Calculated properties

| compound | space group | system | functional | remark | result |
|---|---|---|---|---|---|
| TiSi₂O₆ | C2, no. 5 | -1.5% biaxial strain parallel to (001) | MACE-MPA-0+D3(BJ) (machine-learned potential) | - | strain-induced change in total energy 1.397 meV/atom; average in-plane normal stress (+ tensile, − compressive) -1.016 GPa |
| rock-salt LiCl | Fm-3m | +3% biaxial strain in the (111) plane | SevenNet-0 (machine-learned potential) | - | strain-induced change in total energy 7.216 meV/atom; average in-plane normal stress (+ tensile, − compressive) 2.124 GPa |
| Ge₃SiO₈ | P2/m, no. 10 | under uniaxial strain of -0.8% in the [001] direction | DFT (PBE) | - | strain-induced change in total energy 0.433 meV/atom; longitudinal stress in uniaxial tension (+) or compression (−) -1.596 GPa |
| tetragonal barium titanate | - | +0.5% biaxial strain parallel to (001) | rigid-ion Morse (force field) | doubtful | strain-induced change in total energy 0.410 meV/atom; average in-plane normal stress (+ tensile, − compressive) 1.047 GPa |
| silver lithium sulfide (AgLiS) | Cmcm, no. 63 | -2% biaxial strain parallel to (010) | PET-OMAD-S (machine-learned potential) | - | strain-induced change in total energy 1.943 meV/atom; average in-plane normal stress (+ tensile, − compressive) -0.919 GPa |
| HfSiC₂ | P6₃mc, no. 186 | ε_biax = +1.6% in the (0001) plane, all other strains zero | PET-MAD-S 1.6 (machine-learned potential) | - | strain-induced change in total energy 7.595 meV/atom; average in-plane normal stress (+ tensile, − compressive) 5.610 GPa |
| tantalum lead selenide (TaPbSe₂) | P6̄m2, no. 187 | under uniaxial strain of -3% in the [112̄0] direction | DFT (PBEsol) | doubtful | strain-induced change in total energy 8.329 meV/atom |
| orthorhombic BaI2 | Pnma | +4.5% biaxial strain in the (001) plane | DFT (PBEsol) | - | strain-induced change in total energy 19.60 meV/atom; average in-plane normal stress (+ tensile, − compressive) 1.625 GPa |
| Ti2PtPdSi2 | Pmn21 | +3% biaxial strain in the (100) plane, other dimensions held | PET-OMAD-S (machine-learned potential) | - | strain-induced change in total energy 29.57 meV/atom; average in-plane normal stress (+ tensile, − compressive) 10.26 GPa |
| Sr3HfTi2O9 | P4/mmm | -0.5% biaxial strain in the (100) plane | DFT (PBEsol) | - | strain-induced change in total energy 0.910 meV/atom; average in-plane normal stress (+ tensile, − compressive) -2.074 GPa |
| BaSe3 | P-421m | +0.75% biaxial strain in the (001) plane | r2SCAN meta-GGA | - | strain-induced change in total energy 0.698 meV/atom; average in-plane normal stress (+ tensile, − compressive) 0.557 GPa |
| akimotoite (magnesium metasilicate) | R3̄, no. 148 | -3% biaxial strain parallel to (0001) | PET-OMat-S (machine-learned potential) | - | strain-induced change in total energy 28.18 meV/atom; average in-plane normal stress (+ tensile, − compressive) -17.31 GPa |
| FeSi-type cobalt monosilicide | - | ε_biax = -3% in the (001) plane, all other strains zero | PET-MAD-S 1.6 (machine-learned potential) | - | strain-induced change in total energy 33.08 meV/atom; average in-plane normal stress (+ tensile, − compressive) -18.37 GPa |
| wurtzite LiBr | P63mc | -1.5% uniaxial strain along [1-100] | PET-MAD-S 1.6 (machine-learned potential) | - | strain-induced change in total energy 0.312 meV/atom; longitudinal stress in uniaxial tension (+) or compression (−) -0.270 GPa |
| indium gallium aluminum nitride (InGa₃Al₂N₆) | Cm, no. 8 | -1.5% biaxial strain parallel to (010) | DFT (PBEsol) | - | strain-induced change in total energy 6.065 meV/atom; average in-plane normal stress (+ tensile, − compressive) -5.429 GPa |
| indium vanadium carbide (InVC₂) | R3m, no. 160 | +4.5% biaxial strain parallel to (112̄0) | PET-OMAD-S (machine-learned potential) | - | strain-induced change in total energy 36.27 meV/atom; average in-plane normal stress (+ tensile, − compressive) 9.312 GPa |
| KH2PO3S | Cm | +0.5% biaxial strain in the (010) plane | DFT (PBEsol) | - | strain-induced change in total energy -0.032 meV/atom; average in-plane normal stress (+ tensile, − compressive) 0.197 GPa |
| Ni₂GeSi | Pmn2₁, no. 31 | -1.5% biaxial strain parallel to (001) | PET-MAD-S 1.6 (machine-learned potential) | - | strain-induced change in total energy 4.070 meV/atom; average in-plane normal stress (+ tensile, − compressive) -3.529 GPa |
| Li2NbBiO6 | R3 | +2% biaxial strain in the (0001) plane | DFT (PBEsol) | - | strain-induced change in total energy 4.335 meV/atom; average in-plane normal stress (+ tensile, − compressive) 3.183 GPa |
| NbZrO4 | P-4m2 | +2.4% biaxial strain in the (001) plane, other dimensions held | SevenNet-0 (machine-learned potential) | - | strain-induced change in total energy 17.86 meV/atom; average in-plane normal stress (+ tensile, − compressive) 10.01 GPa |
| Zn₅S₃Te₂ | R3m, no. 160 | uniaxially strained by -3% along [112̄0], zero transverse strain | DFT (PBEsol) | - | strain-induced change in total energy 8.510 meV/atom; longitudinal stress in uniaxial tension (+) or compression (−) -3.467 GPa |
| LaBrCl₂ | Pm, no. 6 | under uniaxial strain of +1.5% in the [100] direction | DFT (PBEsol) | - | strain-induced change in total energy 0.622 meV/atom; longitudinal stress in uniaxial tension (+) or compression (−) 0.485 GPa |
| Au-In compound AuIn₄ | Ccce, no. 68 | shear strain of +1.5% between the [001] and [010] directions | MACE-MPA-0 (machine-learned potential) | - | strain-induced change in total energy 0.046 meV/atom; tangential stress 0.037 GPa |
| sodium manganese cobalt arsenide (Na₂MnCoAs₂) | P4̄m2, no. 115 | +1.6% biaxial strain parallel to (110) | MACE-MPA-0 (machine-learned potential) | - | strain-induced change in total energy 1.808 meV/atom; average in-plane normal stress (+ tensile, − compressive) 0.910 GPa |